Computed values

crystal  system  functional  remark  result
clean Pt(111) surface  surface Pt atom (bonded to H and 9 Pt; 0.2 Å above the adsorbate-free surface's top heavy atom) beside reacted HBr (split into Br (on Pt) and H (on Pt)), adsorbate coverage of 0.94 per nm²  RPBE ΔSCF on r²SCAN+rVV10 geometries  other products may be lower  Pt 4f7/2 core-level binding energy (CLBE, Fermi-level reference, aligned to one measured peak) 71.58 eV; Pt 4f7/2 CLS relative to the substrate component 0.51 eV
bare W(110)  Pt atom (bonded to 4 C, and to 4 W of the surface) of intact adsorbed Pt(MeCp)Me3, coverage 0.88 per nm²  PBEsol ΔSCF on r²SCAN+rVV10 geometries  its lab check passed, but had no case like this; partly dissociated, with a bond stretched by over 18%; its calibration, in a metal, may not carry over; at best metastable, as a reacted form is lower; less sure for a transition metal in a compound  Pt 4f7/2 core-level binding energy (CLBE, Fermi-level reference, aligned to one measured peak) 72.79 eV